| Compound | Symmetry | Functional | Result |
|---|---|---|---|
| C14H11Cl3N4O2 | P-1, triclinic | r2SCAN+rVV10 | computed smallest direct band-gap energy Eg,dir 3.52 eV |
| C8H12N2S4 | P21/c | r2SCAN+rVV10 | electron effective mass m* 3.10 mₑ |